Computed values

With rVV10, we obtain for W2MoS6 (P3m1) (+1.5% biaxial strain in the (0001) plane) a calculated smallest direct gap of 1.257 eV. With PW91, we obtain for trigonal ScGa₂N₃ (P3m1) (on the lattice of ScIn2N3) a calculated smallest direct gap of 0.963 eV.